We ran GGA-PBEsol on a (100) film of Zr2PdH2 (about 8 Å thick) and found that its work function φ is 3.96 eV.

We ran EV93 on the Sc2SbSe (11-20) surface (space group R-3m, #166) (9.9 Å film) and found that its work function φ is 3.18 eV.

We ran r²SCAN on the Sr2In3 (100) surface (space group Fdd2, #43) (8.5 Å film) and found that its work function φ is 2.87 eV.

We ran HSE on the (010) surface of Mg2Rh (space group Cmcm) (13.6 Å film) and found that its work function φ is 3.65 eV.

We ran r²SCAN+SOC on the CdSnBi2 (110) surface (space group I-42d, #122) (7.1 Å film) and found that its work function φ is 4.29 eV.

We ran r²SCAN on the Rh3NiAl6 (11-20) surface (space group P3m1, #156) (8.2 Å film) and found that its work function φ is 4.68 eV.

We ran HSE on a (110) film of HfPt2Au (about 12 Å thick, with Ag for the outermost Au) and found that its work function φ is 4.61 eV.

When the (101) surface of KRh2P2 (space group I4/mmm) (11.1 Å film) is calculated with vdW-DF3-opt1, the work function φ is 4.53 eV.

When the HfZrBi (110) surface (space group I4mm, #107) (13.2 Å film) is calculated with GGA-PBEsol, the work function φ is 3.87 eV.

We ran DFT-LDA on a sheet of VOBr2 (space group Immm, #71) (2 layers) (remark: doubtful) and found that its work function φ is 5.84 eV.

When the (101) surface of ZrNb2N (space group P4/nmm) (9.4 Å film) is calculated with DFT-LDA, the work function φ is 3.39 eV.

When the Cr2As (001) surface (space group P4/nmm, #129) (18.7 Å film) is calculated with r²SCAN, the work function φ is 3.60 eV.

When the (110) surface of TiPdZn2 (space group F-43m) (10.8 Å film) is calculated with optB88-vdW, the work function φ is 4.53 eV.

When the BaCoRhGe2 (100) surface (space group I-4m2, #119) (4.1 Å film) is calculated with optPBE-vdW, the work function φ is 4.46 eV.

We ran SG4 on a (10-10) film of MgAl2B6 (about 14 Å thick ({11-20} on the underlying hexagonal axes), with Sn for the outermost Al) (remark: doubtful) and found that its work function φ is 3.78 eV.

We ran r²SCAN+D3(BJ)-ATM on the WRu2Zn (110) surface (space group P4/mmm, #123) (8.6 Å film) and found that its work function φ is 4.95 eV.